Simulation summary

DFT (r2SCAN) predicts that Ir [Fm3̄m] (under uniaxial tension along [111], all other stress components relaxed) has an ε_trans (⊥ load, ⊥ [11̄0]) at ε_axial = +1% of -0.2 %, an ε_trans (⊥ load, ⊥ [11̄0]) at ε_axial = +2.5% of -0.5 %, an ε_trans (⊥ load, ⊥ [11̄0]) at ε_axial = +5% of -0.9 % and an ε_trans (⊥ load, ⊥ [11̄0]) at ε_axial = +7.5% of -1.2 %.

rev-vdW-DF2 gives the surface reaction CH₂C(C)CHO* + O* ⟶ CH₂C(C)CO* + OH* on the Ru(101̄5) slab a d(C–H) at the transition state for the bond being cleaved of 1.50 angstrom, a forming H-O bond distance at the TS of 1.34 angstrom, a transition-state imaginary-mode wavenumber with immobile slab atoms, sign dropped of 1699 1/cm, a net atomic Bader charges summed over the adsorbate in the transition state of -1.99 e and a zero-point vibrational energy correction to the forward reaction barrier of -0.18 eV.

r²SCAN with a full core hole gives an O atom (neighbours Zn at 1.93 Å (which has 4 O), Zn at 1.94 Å (5 O), Zn at 1.94 Å (4 O), Zn at 2.10 Å (5 O)) in amorphous indium gallium zinc oxide with an atomic ratio of In:Ga:Zn = 5:1:6 (quenched, defect-free, sample ID 1, 1 eV broadening applied, energy calibrant: measured ZnO peak) (remark: such values missed their lab check; a learned potential made the glass) an O K-edge onset energy (σ = 0.25 Mb) of 532.46 eV, a center of gravity of the O K-edge absorption from 528 to 548 eV of 538.58 eV, a position of the 1st of 2 absorption peaks at the O K edge of 535.3 eV and an energy position of oxygen K-edge XANES peak 2 of 2 of 537.6 eV.

RPBE//r²SCAN+rVV10 predicts that the etch step *MoO + *O → MoO2(g) (the Mo is an adatom, and takes O from the terrace) on Mo(110) with 0.9 O per nm² on its terrace (1.12 nm² cell) (remark: not checked against measurements; other bonds change too; the open-shell product is less sure) has a product desorption energy from the most stable adsorption geometry found of 4.78 eV.

hybrid DFT (HSE06) gives a C atom occupying an As lattice site in alpha-As₂Te₃ [C2/m] (4i site, CN = 3 (Te), d_avg = 2.67 Å, each μ equal to that of the pure element) (remark: a lower state may be missing; not checked against measurements) a defect formation energy at mid-gap of 3.65 eV, a most stable charge state with the Fermi level at midgap of 1 e, an energy of formation for net charge +1 with the electron chemical potential at the VBM of 3.26 eV and an energy of formation for net charge 0 with the electron chemical potential at the VBM of 3.73 eV.

RPBE//rev-vdW-DF2 predicts that PF₃/IrAl(110), Al/Ir-terminated surface (periodic surface cell of 1.02 square nanometres) (remark: not checked against measurements; a forced packing, past saturation) has a mean adsorption energy per adsorbate at 6.8 per nm² (negative values mean binding) of 0.13 eV and a mean adsorption energy per adsorbate at 7.8 per nm² (negative values mean binding) of 1.03 eV.

RPBE-D3//r²SCAN+rVV10 gives InMe3 adsorbed on amorphous SiO2 with 4.1 OH per nm² (coverage 0.69 per nm², intact) (remark: the same calculation in r2SCAN+rVV10 missed its lab check; one small patch, and a learned potential made the glass; the surface is metastable, as it has a lower form) an adsorption energy, negative when adsorption is favourable of -0.58 eV.

scalar-relativistic r²SCAN gives the He + La system (two neutral atoms in free space) (lab energies for He on stationary La, classical scattering off the repulsive wall of the lowest electronic state found) (remark: not checked against measurements) a nuclear stopping cross section at 103 eV of 11.0 eV Å², a nuclear stopping cross section at 309 eV of 16.6 eV Å², a nuclear stopping cross section at 1029 eV of 22.0 eV Å² and a nuclear stopping cross section at 3086 eV of 24.9 eV Å².